Crystal, Symmetry, Theory, Reflectivity for light of wavelength 450 nm [%], Reflectivity for light of wavelength 550 nm [%], Reflectivity for light of wavelength 633 nm [%], Reflectivity for light of wavelength 650 nm [%]
Sr2Pt4AgGa3, P-4m2, DFT-r2SCAN, 48, 56, 60, 61